DFT results

MgScZr2, (110)-oriented slab, approx. thickness 9 Å, Zn instead of the outermost Mg | HSE06 hybrid DFT | calculated band gap: 0.00 eV
Fe5Pt2Pd2Ni (P4mm), (110) surface, film thickness 5.6 Å | HSE12 | calculated band gap: 0.00 eV
Cs2BaCd2O4 (C2/m), (010) surface, film thickness 7.9 Å | r2SCAN meta-GGA | calculated band gap: 2.08 eV
MgZnVO4 (Imma) | PBEsol+DMFT | calculated band gap: 0.48 eV
Sc3Sb2S (P-3m1), (11-20) surface, film thickness 3.9 Å | DFT (PBEsol) | calculated band gap: 0.00 eV
Pd3PtGe2 (C2/c) | HSE06 hybrid DFT | calculated band gap: 0.00 eV
Sc6TeO12 (R-3) | HSE06 hybrid DFT | calculated band gap: 5.57 eV
Sc5In4Ga (P4/mmm), (101) surface, film thickness 9.4 Å | HSEsol | calculated band gap: 0.00 eV